Simulation summary

Q: What does r²SCAN give for CuAu$_5$ (P$\bar{6}$2m)?
A: The average atomic basin volume of copper from Bader analysis is 11.7 Å^3 and the average atomic basin volume of gold from Bader analysis is 17.7 Å^3.

Q: What does r2SCAN+rVV10 shifted to the HSE06 gap give for C$_{14}$H$_{11}$NO (P2$_1$)?
A: The n (λ = 589 nm, E at 43° to c) is 1.70, the refractive index for 589 nm light polarised at an angle of 44° to the a-axis is 1.94 and the n (E ∥ b, λ = 589 nm) is 2.06.